crystal  space group  system  theory  remark  result
TiCr2  Fd-3m  Y substituting for Ti, 1 in 8  optB88-vdW  doubtful: it includes the strain energy of another functional's geometry  substitutional energy 2.0 eV
IrPdSi2  Pmc21  -  r2SCAN+SOC  -  enthalpy of formation -0.7 eV/atom
Ti-Sn compound Ti3Sn  Pm-3n  cadmium incorporated on the tin sublattice, 1 out of 8  r2SCAN  -  density of states within about 0.4 eV of the Fermi energy 1.395 states/eV per atom
strontium palladium phosphide SrPdP  I41md  boron incorporated on the phosphorus sublattice, 1 out of 10  SevenNet-0 (machine-learned potential)  -  substitutional energy 1.9 eV
Mo-Ru-Ni compound Mo2RuNi  -  (100)-oriented slab, thickness ≈ 8 Å, indexed as {110} in the underlying tetragonal cell  BEEF-vdW  -  vacuum work function 4.6 eV
heterogenite (HCoO2)  R-3m  neutral vacant hydrogen site, supercell size: 64 atoms  PBEsol  -  total magnetic moment per cell 1 μB
La-Pt-Zn compound La3Pt4Zn4  Immm  -  PET-OMAD-S (machine-learned potential)  -  enthalpy of formation -0.9 eV/atom
scandium palladium silver oxide Sc3PdAg3O8  C2/m  neutral vacant scandium site (site 1 of 2), supercell size: 30 atoms  HSE06  -  computed maximum gap around the Fermi energy 0.464 eV; computed electronic gap between occupied and empty levels 0.304 eV; total magnetic moment per cell 3 μB; max. atomic spin moment m_s 0.406 μB
Hf-Pd-Cu compound Hf4PdCu  P4/mmm  (110) facet, 6.7 Å thick  r2SCAN  -  mean distance to the closest neighbouring atom 2.746 Å; film thickness (nucleus to nucleus) 4.372 Å; separation of the closest pair of atoms 2.689 Å
RbNaTeBr6  P312  (11-20) surface, 14.7 Å film  HSE06  -  computed band gap 2.2 eV
SnSi3C2Ge2  Pm  neutral vacant silicon site (site 3 of 6), vs. pure elements, 32 atoms/cell  PET-MAD-S 1.6 (machine-learned potential)  -  defect formation energy 0.9 eV
W-Ir-Rh compound W2IrRh  P4/mmm  (110) facet, 5.8 Å thick  PET-OMat-S (machine-learned potential)  -  surface energy γ 3.2 J/m²
zirconium niobium aluminum carbide Zr3NbAl2C2  P3m1  neutral vacant aluminum site (next to 6 Al, 3 Nb and 3 Zr), vs. pure elements, 32 atoms/cell  r2SCAN  -  defect formation energy 3.1 eV
Ca2SnO4  Pbam  Pb substituting for Sn, 1 in 4  optB88-vdW  doubtful: it includes the strain energy of another functional's geometry  substitutional energy 2.4 eV
Ba2AuTe2F2  P-4m2  neutral F vacancy (site 2 of 2), 28-atom cell  HSE06  -  density of states within about 0.4 eV of the Fermi energy 0.364 states/eV per atom
Zr-Ti-Pt compound ZrTi2Pt9  P4/mmm  -  WC  doubtful: the average over energy may be far from the value at the Fermi level itself, and can even change the other way  density of states within about 0.4 eV of the Fermi energy 0.576 states/eV per atom
Sc4Ir7Ge6  Im-3m  Zn substituting for Ge, 1 in 12  MS-B86bl  -  density of states within about 0.4 eV of the Fermi energy 0.424 states/eV per atom
NiO2 (nickel(IV) oxide)  P63mc  -  HSEsol  -  computed lowest direct band-gap energy E_dir 2.766 eV
AuGa2Se4  P-42m  Si substituting for Ga, 1 in 8  PBEsol  -  density of states within about 0.4 eV of the Fermi energy 0.407 states/eV per atom
MgCdSe2  P-4m2  Bi substituting for Se, 1 in 16  r2SCAN  -  unit-cell edge length a 4.284 Å; c lattice constant 6.112 Å; ⟨d_NN⟩ (dopant site, 4-fold coordination) 2.841 Å; change in cell volume per atom 1.891 %
Sr3BiS4  I4/mmm  (100) surface, 12.0 Å film  HSE06  doubtful  vacuum work function 3.4 eV
Fe-Cu-Pt-Pd compound FeCu3PtPd4  Fmm2  -  r2SCAN  -  enthalpy of formation -0.2 eV/atom
thallium cadmium indium bromide TlCdInBr6  -  (11-20)-oriented slab, thickness ≈ 10 Å  EV93  -  computed lowest direct band-gap energy E_dir 3.073 eV
lanthanum indium carbide La9In3C2  P-3m1  neutral vacant indium site (site 2 of 2), supercell size: 28 atoms  r2SCAN  -  density of states within about 0.4 eV of the Fermi energy 0.857 states/eV per atom